hafnium titanium niobium nitride Hf2Ti2NbN5 [Cm], -1% uniaxial strain along [001]; MACE-MPA-0 (machine-learned potential); volume 10.7 Å^3/atom